Calculated properties

We ran r2SCAN on MgTiIrGa intermetallic (F$\bar{4}$3m, cubic) and found that its formation energy is -0.66 eV/atom.

We ran PBEsol on Ga$_3$Al$_2$P$_4$As (R3m, rhombohedral) and found that its formation energy is -0.44 eV/atom.

When PtPdCu$_2$ intermetallic (Fm$\bar{3}$m, cubic) is calculated with PBEsol, the formation energy is -0.10 eV/atom.

When HfGe (Pnma) is calculated with PBEsol, the formation energy is -0.73 eV/atom.